SbBrF2 (Ama2) by HSE => calculated bandgap 4.28 eV
CuRbSe (P6_3/mmc) by HSE => volume per atom 26.6 Å^3/atom
CoSb2-type P2Rh by r²SCAN => calculated bandgap 0.45 eV [lab value: optical gap 1.0 eV (powder, 298 K, approximate, diffuse reflectance)]
CsCl-type AlPt by r²SCAN => formation energy per atom -0.98 eV atom⁻¹ [lab value: AlPt (P213): formation enthalpy -47.95 kcal/mol (298 K)]
RhIr (C2/m) by r²SCAN => TD-DFT optical penetration depth δp at λ = 30.4 nm 12.5 nm, TD-DFT optical penetration depth δp at λ = 58.4 nm 3.5 nm, reflectivity at 30.4 nm (TDDFT) 2.57 %, reflectivity at 58.4 nm (TDDFT) 30.9 %
K3SbSe4 (I-43m) by r2SCAN+rVV10 => net magnetization 0.00 μ_B/atom
MgNaP (P4/nmm) by r²SCAN => ρ 2.04 g/cm^3, energy relative to competing phases -100 meV atom⁻¹, E_coh 2.82 eV atom⁻¹
C3N4 (I-42m) by r²SCAN => formation energy per atom 0.57 eV atom⁻¹
Ba2HgPd (Amm2) by r²SCAN => formation energy per atom -0.56 eV atom⁻¹
GeSbSc (P4/nmm) by r²SCAN => volume per atom 21.4 Å^3/atom
kesterite-type Cu2GeSe4Zn, gap: HSE06, wavelength: 954, thickness: 500 by r2SCAN with independent particles and HSE06's gap => high-frequency dielectric constant ε∞ in the independent-particle approximation 9.52
Li2MgS4Si (Pna2_1) by r²SCAN => formation energy per atom -1.35 eV atom⁻¹